Calculated properties

Q: What does DFT-PBE give for CdZn₂O₃ in I4̄m2 (-0.75% biaxial strain in the (001) plane)?
A: The theoretical band gap is 0.17 eV.